First-principles data

Within r²SCAN, Sr₂Au₅Zn₂ (space group P4/mmm, #123) is found to have a worst-axis ρ_0λ of 21.1 ×10⁻¹⁶ Ω m².